We ran rev-vdW-DF2 on an isolated In adatom on clean β-Mo2N(001) and found that its adatom–Mo bond length (shortest) at the most stable site is 2.90 Å, its adatom height at the lowest-energy site, relative to the outermost atom of the clean surface is 1.69 Å, its Bader charge in the most favourable adsorption site is 0.00 e and its adatom local spin magnetic moment, magnitude, by Hirshfeld analysis at the energetically most favorable site is 0.00 μB.